Computed values

In2Si2O7 (space group C2/m), uniaxial [010] strain of -0.8%; PBEsol; static dielectric constant: 10
Ca6HfSe8 (space group Fm-3m); r2SCAN; static dielectric constant: 12
CdSiP2 chalcopyrite, uniaxial [110] strain of +1.2%; r2SCAN; static dielectric constant: 12
SrO2 (space group Immm); r2SCAN+D3(BJ)-ATM; static dielectric constant: 8
lithium niobate-type MgTiO3; PBEsol; static dielectric constant: 24 [lab value: MgTiO3 (R-3): static permittivity 16 (microwave circulator material)]
Ba2HfZrSi2O10 (space group P-1); r2SCAN; static dielectric constant: 15
ScVO4 (space group P2/c), 3 GPa; r2SCAN; static dielectric constant: 32
LiO (space group P-6m2); PBEsol; static dielectric constant: 10